Simulation summary

With r²SCAN+rVV10 on r²SCAN geometries, we obtain for cleavage fracture on a (111) plane decorated with Bi_Cu substitutional defects in Cu (copper) [Fm-3m] (Bi areal density 18.09 nm⁻², i.e. 1 per 2D primitive cell, uncharged cell, interlayer spacing 2.06 Å at the cut) (remark: not checked against measurements; the guests by themselves already part the crystal) a rigid ΔW_sep per Bi atom (doped minus pure crystal) of -0.77 eV, a peak cohesive stress in unrelaxed cleavage, approximated by the stress at r2SCAN's peak-stress opening of 7.15 GPa and a peak traction change Δσ_max/σ_max,0 relative to the pure crystal (estimated at the r²SCAN peak opening) of -70.2 %.